We ran DFT-r2SCAN on the (1 0 0) surface of SrPtGa3 in No. 107 (6.5 Å thick film) and found that its work function is 3.81 eV.
We ran r2SCAN+rVV10 on the (0 0 1) surface of Cr2Al3 in No. 213 (12.9 Å thick film) (remark: doubtful) and found that its work function is 4.21 eV.
We ran DFT-PBEsol on a (001)-cut slab of Ir2Rh (about 11 Å thick, with gold in place of the outermost rhodium) and found that its work function is 5.59 eV.
We ran DFT-HSE06 on the (110) surface of ScZrZn2 in P4/mmm (9.2 Å film) and found that its work function is 3.89 eV.